Calculated properties

Formula  Symmetry  Theory  Result  expt.
diiron trioxide  Pbca  r²SCAN+U  formation energy -1.7 eV/atom  Fe2O3 (hematite, R-3c): formation enthalpy = -196.5 kcal/mol (298 K)
Cd2Tl2Cs3F13  I4/mmm  DFT-r2SCAN  magnetic moment 0.0 μB/atom  -